Simulation summary

* Ba2LaNbO6 [C2/m]: r²SCAN average distance from Ba to its 5 nearest neighbors 2.781 angstrom
* triclinic BaSrN2Cl [P-1, #2]: r²SCAN average distance from Ba to its 5 nearest neighbors 2.778 angstrom
* monoclinic Ba2BiSbO6: HSE06 average distance from Ba to its 5 nearest neighbors 2.811 angstrom
* monoclinic Ba2LaTaO6 (barium lanthanum tantalum oxide) [C2/m, #12]: r²SCAN average distance from Ba to its 5 nearest neighbors 2.787 angstrom